Calculated properties

Compound  Space group  System  Functional  Remark  Result  experiment
InSb (indium(III) antimonide)  -  thin film exposing the (101̄0) face, ca. 12 Å thick  HSEsol  -  ionization energy 5.0 eV  -
CsCl-type AlPd  -  -  DFT (PBEsol)  -  a 3.043 angstrom; density ρ 7.864 g cm⁻³; average nearest-neighbor distance 2.635 angstrom; shortest interatomic distance d_min 2.635 angstrom  a = 3.049 Å (CsCl type, phase stable above 1128 K), density 7.812 g/cm³ (cubic, phase stable above 1128 K, X-ray)
hcp Cu  P63/mmc  (0001) surface, 12.5 Å film  DFT (PBE)  -  WF 4.8 eV  Cu (phase not stated): work function 4.59 eV (one particular crystal face)
MoS₂Se₂Ti  P3m1  F(S) defect (next to 3 Mo), 1 in every 8 substituted  rVV10  doubtful  average DOS within approximately ±0.4 eV of the Fermi level 0.306 states/eV per atom  -